Calculated properties

## MoSTe (R3m, No. 160), sheet, 1L
DFT (r2SCAN) results
remark: doubtful
IP: 6.1 eV

## Ga3Al2AsSb4 (Imm2), (100) surface, 6.4 Å film
DFT (LDA) results
IP: 4.8 eV

## dimagnesium silicide (Mg₂Si) (Fm3̄m, No. 225), (111) surface, thickness t = 7.3 Å
DFT-PBE results
IP: 3.4 eV

## InBNSb (R3m, No. 160), (112̄0) surface, thickness t = 3.6 Å
DFT (LDA) results
IP: 4.9 eV

## GeSb₂Se₄ (R3m, No. 160), sheet, 1L
DFT (LDA) results
remark: doubtful
IP: 5.1 eV

## PtP₂SnSe₆ (C2, No. 5), sheet, number of layers: 2
DFT-PBE results
IP: 5.1 eV

## NaSb (P21/c), (001) surface, 16.4 Å film
PW91 results
IP: 3.5 eV

## Mg₂HgZn₂Te₅ (R3m, No. 160), (112̄0) surface, thickness t = 4.5 Å
DFT-PBE results
IP: 5.6 eV

## vacancy-ordered double perovskite cesium hexabromoplatinate(IV) (Fm3̄m, No. 225), (110) surface, thickness t = 11.7 Å
DFT-PBE results
IP: 6.3 eV

## 2H-carborundum, (112̄0) surface, H-passivated thin film, t = 9.2 Å
PBE+D3(BJ) results
IP: 5.1 eV

## Cs2GeCl6, (111) film, about 11 Å thick
DFT (LDA) results
IP: 6.7 eV

## boron monophosphide (BP) (P6₃/mmc, No. 194), sheet, number of layers: 3
DFT (r2SCAN) results
IP: 5.3 eV

## Al₂NP (R3m, No. 160), (112̄0) surface, thickness t = 5.2 Å
DFT-PBE results
IP: 5.2 eV

## ordered Hg₀.₅Zn₀.₅S (R3m, No. 160), (112̄0) surface, thickness t = 4.0 Å
HSE06@PBE results
IP: 6.6 eV

## InGaAlAs3 (Imm2), (010) surface, 4.2 Å film
HSE06@PBE results
IP: 5.6 eV

## W₂MoS₃Se₃ (Cm, No. 8), sheet, 1L
PBE+D3(BJ) results
remark: doubtful
IP: 5.5 eV

## Pb₄SnS₅ (Immm, No. 71), (010) surface, thickness t = 8.7 Å
DFT (LDA) results
IP: 4.4 eV

## ordered GeSe₀.₅Te₀.₅ (Cm, No. 8), (010) surface, thickness t = 6.1 Å
WC results
IP: 5.1 eV

## SnGeSi₄ (Imm2, No. 44), (010) surface, H-passivated thin film, t = 4.0 Å
DFT (LDA) results
IP: 4.8 eV

## Sc₂AlN₃ (Cmc2₁, No. 36), (100) surface, thickness t = 16.0 Å
DFT-PBE results
IP: 2.7 eV

## pseudobrookite-type magnesium dititanate, (001) surface, thickness t = 15.0 Å
DFT-PBE results
IP: 6.1 eV

## wurtzite cadmium(II) telluride, (112̄0) surface, thickness t = 9.2 Å
PBE+D3(BJ) results
IP: 5.4 eV
observed: CdTe (F-43m): ionisation energy = 5.8 eV

## silicon(IV) oxide (SiO₂), (0001) film, ca. 9 Å thick, outermost oxygen exchanged for sulfur
DFT (LDA) results
IP: 7.2 eV

## GaAlPSb (R3m, No. 160), (112̄0) surface, thickness t = 8.2 Å
DFT (LDA) results
IP: 5.2 eV